Computed values

gaseous BeH2, name: beryllium dihydride by binary-encounter-Bethe (BEB) theory on Hartree-Fock orbitals with an ωB97M-V threshold (remark: not checked against measurements) => total electron-impact ionization cross section at 12 eV 0.00900 Å², total electron-impact ionization cross section at 15 eV 0.540 Å², total electron-impact ionization cross section at 20 eV 1.46 Å², total electron-impact ionization cross section at 30 eV 2.47 Å², total electron-impact ionization cross section at 50 eV 2.99 Å², total electron-impact ionization cross section at 70 eV 2.95 Å²
gaseous PCl2Br, name: bromodichlorophosphine by binary-encounter-Bethe (BEB) theory on Hartree-Fock orbitals with an ωB97M-V threshold (remark: not checked against measurements) => total electron-impact ionization cross section at 12 eV 0.320 Å², total electron-impact ionization cross section at 15 eV 1.81 Å², total electron-impact ionization cross section at 20 eV 5.02 Å², total electron-impact ionization cross section at 30 eV 9.20 Å², total electron-impact ionization cross section at 50 eV 12.4 Å², total electron-impact ionization cross section at 70 eV 12.8 Å²
gaseous GaMe2(OCH2CF3), name: dimethyl(2,2,2-trifluoroethoxo)gallium by binary-encounter-Bethe (BEB) theory on Hartree-Fock orbitals with an ωB97M-V threshold (remark: not checked against measurements) => total electron-impact ionization cross section at 12 eV 0.228 Å², total electron-impact ionization cross section at 15 eV 0.957 Å², total electron-impact ionization cross section at 20 eV 3.63 Å², total electron-impact ionization cross section at 30 eV 8.63 Å², total electron-impact ionization cross section at 50 eV 13.7 Å², total electron-impact ionization cross section at 70 eV 15.5 Å²
gaseous SiMe2F2, name: difluorodimethylsilane by binary-encounter-Bethe (BEB) theory on Hartree-Fock orbitals with an ωB97M-V threshold (remark: not checked against measurements) => total electron-impact ionization cross section at 12 eV 0.0606 Å², total electron-impact ionization cross section at 15 eV 0.367 Å², total electron-impact ionization cross section at 20 eV 2.04 Å², total electron-impact ionization cross section at 30 eV 5.32 Å², total electron-impact ionization cross section at 50 eV 8.46 Å², total electron-impact ionization cross section at 70 eV 9.45 Å²
gaseous Co(O)H, name: hydridooxocobalt by binary-encounter-Bethe (BEB) theory on Hartree-Fock orbitals with an ωB97M-V threshold (remark: not checked against measurements; Hartree-Fock's electronic state may differ from DFT's) => total electron-impact ionization cross section at 12 eV 0.0982 Å², total electron-impact ionization cross section at 15 eV 0.581 Å², total electron-impact ionization cross section at 20 eV 1.53 Å², total electron-impact ionization cross section at 30 eV 2.92 Å², total electron-impact ionization cross section at 50 eV 4.15 Å², total electron-impact ionization cross section at 70 eV 4.55 Å²
gaseous InCl3(py), name: trichloro(pyridine)indium by binary-encounter-Bethe (BEB) theory on Hartree-Fock orbitals with an ωB97M-V threshold (remark: not checked against measurements) => total electron-impact ionization cross section at 12 eV 0.229 Å², total electron-impact ionization cross section at 15 eV 2.99 Å², total electron-impact ionization cross section at 20 eV 8.04 Å², total electron-impact ionization cross section at 30 eV 15.3 Å², total electron-impact ionization cross section at 50 eV 21.8 Å², total electron-impact ionization cross section at 70 eV 23.4 Å²
gaseous SO2F, name: fluorodioxosulfur by binary-encounter-Bethe (BEB) theory on Hartree-Fock orbitals with an ωB97M-V threshold (remark: not checked against measurements) => total electron-impact ionization cross section at 12 eV 0.00276 Å², total electron-impact ionization cross section at 15 eV 0.115 Å², total electron-impact ionization cross section at 20 eV 0.731 Å², total electron-impact ionization cross section at 30 eV 2.43 Å², total electron-impact ionization cross section at 50 eV 4.39 Å², total electron-impact ionization cross section at 70 eV 5.22 Å²
gaseous [NbCl5]2, name: niobium pentachloride dimer by binary-encounter-Bethe (BEB) theory on Hartree-Fock orbitals with an ωB97M-V threshold (remark: not checked against measurements; Hartree-Fock's electronic state may differ from DFT's) => total electron-impact ionization cross section at 12 eV 0.350 Å², total electron-impact ionization cross section at 15 eV 3.09 Å², total electron-impact ionization cross section at 20 eV 11.9 Å², total electron-impact ionization cross section at 30 eV 24.0 Å², total electron-impact ionization cross section at 50 eV 33.9 Å², total electron-impact ionization cross section at 70 eV 36.0 Å²
gaseous TaF5(C2H4), name: (ethylene)pentafluorotantalum by binary-encounter-Bethe (BEB) theory on Hartree-Fock orbitals with an ωB97M-V threshold (remark: not checked against measurements; Hartree-Fock's electronic state may differ from DFT's) => total electron-impact ionization cross section at 12 eV 0.00739 Å², total electron-impact ionization cross section at 15 eV 0.273 Å², total electron-impact ionization cross section at 20 eV 1.39 Å², total electron-impact ionization cross section at 30 eV 5.22 Å², total electron-impact ionization cross section at 50 eV 9.40 Å², total electron-impact ionization cross section at 70 eV 11.2 Å²
gaseous Ge(NCO)4, name: tetrakis(isocyanato)germane by binary-encounter-Bethe (BEB) theory on Hartree-Fock orbitals with an ωB97M-V threshold (remark: not checked against measurements) => total electron-impact ionization cross section at 12 eV 0.0636 Å², total electron-impact ionization cross section at 15 eV 0.904 Å², total electron-impact ionization cross section at 20 eV 3.25 Å², total electron-impact ionization cross section at 30 eV 8.77 Å², total electron-impact ionization cross section at 50 eV 14.5 Å², total electron-impact ionization cross section at 70 eV 16.6 Å²
gaseous SiH2(OEt)2, name: diethoxysilane by binary-encounter-Bethe (BEB) theory on Hartree-Fock orbitals with an ωB97M-V threshold (remark: not checked against measurements) => total electron-impact ionization cross section at 12 eV 0.152 Å², total electron-impact ionization cross section at 15 eV 1.17 Å², total electron-impact ionization cross section at 20 eV 4.49 Å², total electron-impact ionization cross section at 30 eV 10.1 Å², total electron-impact ionization cross section at 50 eV 15.1 Å², total electron-impact ionization cross section at 70 eV 16.4 Å²
gaseous BCl2Br, name: bromodichloroborane by binary-encounter-Bethe (BEB) theory on Hartree-Fock orbitals with an ωB97M-V threshold (remark: not checked against measurements) => total electron-impact ionization cross section at 12 eV 0.127 Å², total electron-impact ionization cross section at 15 eV 1.32 Å², total electron-impact ionization cross section at 20 eV 4.07 Å², total electron-impact ionization cross section at 30 eV 7.80 Å², total electron-impact ionization cross section at 50 eV 10.7 Å², total electron-impact ionization cross section at 70 eV 11.2 Å²
gaseous MoO2H2, name: dihydridodioxomolybdenum by binary-encounter-Bethe (BEB) theory on Hartree-Fock orbitals with an ωB97M-V threshold (remark: not checked against measurements; Hartree-Fock's electronic state may differ from DFT's) => total electron-impact ionization cross section at 12 eV 0.00340 Å², total electron-impact ionization cross section at 15 eV 0.360 Å², total electron-impact ionization cross section at 20 eV 1.84 Å², total electron-impact ionization cross section at 30 eV 4.19 Å², total electron-impact ionization cross section at 50 eV 6.27 Å², total electron-impact ionization cross section at 70 eV 6.95 Å²
gaseous GaF2Br, name: bromodifluorogallium by binary-encounter-Bethe (BEB) theory on Hartree-Fock orbitals with an ωB97M-V threshold (remark: not checked against measurements) => total electron-impact ionization cross section at 12 eV 0.0172 Å², total electron-impact ionization cross section at 15 eV 0.632 Å², total electron-impact ionization cross section at 20 eV 2.06 Å², total electron-impact ionization cross section at 30 eV 4.46 Å², total electron-impact ionization cross section at 50 eV 6.71 Å², total electron-impact ionization cross section at 70 eV 7.47 Å²
gaseous MoCl5(SH), name: pentachloro(sulfanyl)molybdenum by binary-encounter-Bethe (BEB) theory on Hartree-Fock orbitals with an ωB97M-V threshold (remark: not checked against measurements; Hartree-Fock's electronic state may differ from DFT's) => total electron-impact ionization cross section at 12 eV 0.275 Å², total electron-impact ionization cross section at 15 eV 2.49 Å², total electron-impact ionization cross section at 20 eV 7.90 Å², total electron-impact ionization cross section at 30 eV 15.2 Å², total electron-impact ionization cross section at 50 eV 21.2 Å², total electron-impact ionization cross section at 70 eV 22.3 Å²
gaseous SnF4(NHMe2), name: (dimethylamine)tetrafluorotin by binary-encounter-Bethe (BEB) theory on Hartree-Fock orbitals with an ωB97M-V threshold (remark: not checked against measurements) => total electron-impact ionization cross section at 12 eV 0.00800 Å², total electron-impact ionization cross section at 15 eV 0.219 Å², total electron-impact ionization cross section at 20 eV 1.88 Å², total electron-impact ionization cross section at 30 eV 6.23 Å², total electron-impact ionization cross section at 50 eV 10.8 Å², total electron-impact ionization cross section at 70 eV 12.6 Å²
gaseous LuCl3, name: lutetium trichloride by binary-encounter-Bethe (BEB) theory on Hartree-Fock orbitals with an ωB97M-V threshold (remark: not checked against measurements; Hartree-Fock's electronic state may differ from DFT's) => total electron-impact ionization cross section at 12 eV 0.0448 Å², total electron-impact ionization cross section at 15 eV 1.54 Å², total electron-impact ionization cross section at 20 eV 4.82 Å², total electron-impact ionization cross section at 30 eV 8.79 Å², total electron-impact ionization cross section at 50 eV 12.0 Å², total electron-impact ionization cross section at 70 eV 12.7 Å²
gaseous ScCl2(OMe), name: dichloro(methoxo)scandium by binary-encounter-Bethe (BEB) theory on Hartree-Fock orbitals with an ωB97M-V threshold (remark: not checked against measurements; Hartree-Fock's electronic state may differ from DFT's) => total electron-impact ionization cross section at 12 eV 0.131 Å², total electron-impact ionization cross section at 15 eV 1.69 Å², total electron-impact ionization cross section at 20 eV 4.85 Å², total electron-impact ionization cross section at 30 eV 9.14 Å², total electron-impact ionization cross section at 50 eV 12.7 Å², total electron-impact ionization cross section at 70 eV 13.5 Å²
gaseous RhClBr, name: bromochlororhodium by binary-encounter-Bethe (BEB) theory on Hartree-Fock orbitals with an ωB97M-V threshold (remark: not checked against measurements; Hartree-Fock's electronic state may differ from DFT's) => total electron-impact ionization cross section at 12 eV 0.566 Å², total electron-impact ionization cross section at 15 eV 2.28 Å², total electron-impact ionization cross section at 20 eV 5.08 Å², total electron-impact ionization cross section at 30 eV 8.62 Å², total electron-impact ionization cross section at 50 eV 11.3 Å², total electron-impact ionization cross section at 70 eV 11.7 Å²
gaseous BCl2(NHMe), name: dichloro(methylamino)borane by binary-encounter-Bethe (BEB) theory on Hartree-Fock orbitals with an ωB97M-V threshold (remark: not checked against measurements) => total electron-impact ionization cross section at 12 eV 0.218 Å², total electron-impact ionization cross section at 15 eV 1.31 Å², total electron-impact ionization cross section at 20 eV 4.08 Å², total electron-impact ionization cross section at 30 eV 8.21 Å², total electron-impact ionization cross section at 50 eV 11.7 Å², total electron-impact ionization cross section at 70 eV 12.5 Å²
gaseous SnMe3(CF3), name: trimethyl(trifluoromethyl)tin by binary-encounter-Bethe (BEB) theory on Hartree-Fock orbitals with an ωB97M-V threshold (remark: not checked against measurements) => total electron-impact ionization cross section at 12 eV 0.490 Å², total electron-impact ionization cross section at 15 eV 1.51 Å², total electron-impact ionization cross section at 20 eV 4.58 Å², total electron-impact ionization cross section at 30 eV 9.86 Å², total electron-impact ionization cross section at 50 eV 14.7 Å², total electron-impact ionization cross section at 70 eV 16.0 Å²
gaseous MeOH, name: methanol by binary-encounter-Bethe (BEB) theory on Hartree-Fock orbitals with an ωB97M-V threshold (remark: not checked against measurements) => total electron-impact ionization cross section at 12 eV 0.0817 Å², total electron-impact ionization cross section at 15 eV 0.385 Å², total electron-impact ionization cross section at 20 eV 1.23 Å², total electron-impact ionization cross section at 30 eV 2.79 Å², total electron-impact ionization cross section at 50 eV 4.28 Å², total electron-impact ionization cross section at 70 eV 4.73 Å²
gaseous PtCl(CO), name: carbonylchloroplatinum by binary-encounter-Bethe (BEB) theory on Hartree-Fock orbitals with an ωB97M-V threshold (remark: not checked against measurements; Hartree-Fock's electronic state may differ from DFT's) => total electron-impact ionization cross section at 12 eV 0.460 Å², total electron-impact ionization cross section at 15 eV 1.75 Å², total electron-impact ionization cross section at 20 eV 4.11 Å², total electron-impact ionization cross section at 30 eV 7.57 Å², total electron-impact ionization cross section at 50 eV 10.5 Å², total electron-impact ionization cross section at 70 eV 11.2 Å²
gaseous GaBr3(NHMe2), name: tribromo(dimethylamine)gallium by binary-encounter-Bethe (BEB) theory on Hartree-Fock orbitals with an ωB97M-V threshold (remark: not checked against measurements) => total electron-impact ionization cross section at 12 eV 0.923 Å², total electron-impact ionization cross section at 15 eV 3.92 Å², total electron-impact ionization cross section at 20 eV 8.94 Å², total electron-impact ionization cross section at 30 eV 15.6 Å², total electron-impact ionization cross section at 50 eV 20.8 Å², total electron-impact ionization cross section at 70 eV 21.6 Å²
gaseous WF5(SMe), name: pentafluoro(methanethiolato)tungsten by binary-encounter-Bethe (BEB) theory on Hartree-Fock orbitals with an ωB97M-V threshold (remark: not checked against measurements; Hartree-Fock's electronic state may differ from DFT's) => total electron-impact ionization cross section at 12 eV 0.226 Å², total electron-impact ionization cross section at 15 eV 0.820 Å², total electron-impact ionization cross section at 20 eV 2.37 Å², total electron-impact ionization cross section at 30 eV 6.54 Å², total electron-impact ionization cross section at 50 eV 10.9 Å², total electron-impact ionization cross section at 70 eV 12.6 Å²
gaseous WCl5(SH), name: pentachloro(sulfanyl)tungsten by binary-encounter-Bethe (BEB) theory on Hartree-Fock orbitals with an ωB97M-V threshold (remark: not checked against measurements; Hartree-Fock's electronic state may differ from DFT's) => total electron-impact ionization cross section at 12 eV 0.324 Å², total electron-impact ionization cross section at 15 eV 2.40 Å², total electron-impact ionization cross section at 20 eV 7.78 Å², total electron-impact ionization cross section at 30 eV 15.1 Å², total electron-impact ionization cross section at 50 eV 21.1 Å², total electron-impact ionization cross section at 70 eV 22.2 Å²
gaseous C3F6, name: hexafluoropropene by binary-encounter-Bethe (BEB) theory on Hartree-Fock orbitals with an ωB97M-V threshold (remark: not checked against measurements) => total electron-impact ionization cross section at 12 eV 0.0866 Å², total electron-impact ionization cross section at 15 eV 0.327 Å², total electron-impact ionization cross section at 20 eV 0.832 Å², total electron-impact ionization cross section at 30 eV 3.38 Å², total electron-impact ionization cross section at 50 eV 6.88 Å², total electron-impact ionization cross section at 70 eV 8.54 Å²
gaseous InHMeCl, name: chlorohydrido(methyl)indium by binary-encounter-Bethe (BEB) theory on Hartree-Fock orbitals with an ωB97M-V threshold (remark: not checked against measurements) => total electron-impact ionization cross section at 12 eV 0.292 Å², total electron-impact ionization cross section at 15 eV 1.60 Å², total electron-impact ionization cross section at 20 eV 4.15 Å², total electron-impact ionization cross section at 30 eV 7.32 Å², total electron-impact ionization cross section at 50 eV 9.98 Å², total electron-impact ionization cross section at 70 eV 10.5 Å²
gaseous CuF, name: copper monofluoride by binary-encounter-Bethe (BEB) theory on Hartree-Fock orbitals with an ωB97M-V threshold (remark: not checked against measurements; its ionization threshold is unsure; Hartree-Fock's electronic state may differ from DFT's) => total electron-impact ionization cross section at 12 eV 0.0530 Å², total electron-impact ionization cross section at 15 eV 0.309 Å², total electron-impact ionization cross section at 20 eV 1.07 Å², total electron-impact ionization cross section at 30 eV 2.22 Å², total electron-impact ionization cross section at 50 eV 3.45 Å², total electron-impact ionization cross section at 70 eV 4.03 Å²
gaseous MgH(OH), name: hydrido(hydroxo)magnesium by binary-encounter-Bethe (BEB) theory on Hartree-Fock orbitals with an ωB97M-V threshold (remark: not checked against measurements) => total electron-impact ionization cross section at 12 eV 0.252 Å², total electron-impact ionization cross section at 15 eV 1.14 Å², total electron-impact ionization cross section at 20 eV 2.38 Å², total electron-impact ionization cross section at 30 eV 3.87 Å², total electron-impact ionization cross section at 50 eV 4.87 Å², total electron-impact ionization cross section at 70 eV 5.00 Å²
gaseous BClBr2, name: dibromochloroborane by binary-encounter-Bethe (BEB) theory on Hartree-Fock orbitals with an ωB97M-V threshold (remark: not checked against measurements) => total electron-impact ionization cross section at 12 eV 0.199 Å², total electron-impact ionization cross section at 15 eV 1.74 Å², total electron-impact ionization cross section at 20 eV 4.81 Å², total electron-impact ionization cross section at 30 eV 8.73 Å², total electron-impact ionization cross section at 50 eV 11.7 Å², total electron-impact ionization cross section at 70 eV 12.0 Å²
gaseous GaCl2(OCH2CF3), name: dichloro(2,2,2-trifluoroethoxo)gallium by binary-encounter-Bethe (BEB) theory on Hartree-Fock orbitals with an ωB97M-V threshold (remark: not checked against measurements) => total electron-impact ionization cross section at 12 eV 0.0873 Å², total electron-impact ionization cross section at 15 eV 1.02 Å², total electron-impact ionization cross section at 20 eV 3.61 Å², total electron-impact ionization cross section at 30 eV 8.33 Å², total electron-impact ionization cross section at 50 eV 13.2 Å², total electron-impact ionization cross section at 70 eV 14.9 Å²